r2SCAN meta-GGA run on Ag1 S4 Se3 Si1 Sm3 (P6_3) finished: shear modulus = 34 GPa, Young's modulus = 87 GPa
r2SCAN meta-GGA run on Ba3 Gd4 O9 (R32) finished: shear modulus = 44 GPa, Young's modulus = 117 GPa
r2SCAN meta-GGA run on CdIn2GeN4 (Pc) finished: shear modulus = 63 GPa, Young's modulus = 166 GPa
r2SCAN meta-GGA run on Ac1 Ga1 N2 (P3_121) finished: shear modulus = 66 GPa, Young's modulus = 170 GPa
r2SCAN meta-GGA run on Mo3 S4 (R-3) finished: shear modulus = 28 GPa, Young's modulus = 75 GPa
r2SCAN meta-GGA run on B5 Be1 Zr3 (P2/m) finished: shear modulus = 217 GPa, Young's modulus = 489 GPa
r2SCAN meta-GGA run on Al5 La4 O24 Si2 Sr4 Ta1 (P-42m) finished: shear modulus = 133 GPa, Young's modulus = 327 GPa
r2SCAN meta-GGA run on Al2Si (Immm) finished: shear modulus = 26 GPa, Young's modulus = 70 GPa
r2SCAN meta-GGA run on Cu2 La3 O4 Se2 (I4/mmm) finished: shear modulus = 31 GPa, Young's modulus = 79 GPa
r2SCAN meta-GGA run on ilmenite LiNbO3 finished: shear modulus = 41 GPa, Young's modulus = 106 GPa; vs experimental value: LiNbO3 (R3c): shear modulus = 68 GPa, Young's modulus = 170 GPa
r2SCAN+rVV10 run on Al4 Be1 Sb4 Te4 Zn3 (R3m) finished: shear modulus = 30 GPa, Young's modulus = 76 GPa
r2SCAN meta-GGA run on Sb1 Sn2 (R-3m) finished: shear modulus = 21 GPa, Young's modulus = 52 GPa
r2SCAN+rVV10 run on Te1 Tl1 (Fm-3m) finished: shear modulus = 9 GPa, Young's modulus = 24 GPa
r2SCAN+rVV10 run on α-Cs2CdI4 finished: shear modulus = 4 GPa, Young's modulus = 11 GPa
r2SCAN meta-GGA run on Ru2 Sb1 Sc1 (Fm-3m) finished: shear modulus = 115 GPa, Young's modulus = 290 GPa
r2SCAN+rVV10 run on CuGe3N4 (Aea2) finished: shear modulus = 81 GPa, Young's modulus = 206 GPa